[r²SCAN] Cs₂GeS₃ [C2/m, #12]: electron effective mass = 1.69 m_0
[r²SCAN] Li2Nb2Se3S [P3m1]: electron effective mass = 0.56 m_0
[AM05] SrGeSb₂O₈ [C2/m, #12]: electron effective mass = 0.37 m_0
[r²SCAN] BaPb₂SrO₄ [Cmmm, #65] (remark: doubtful): electron effective mass = 0.18 m_0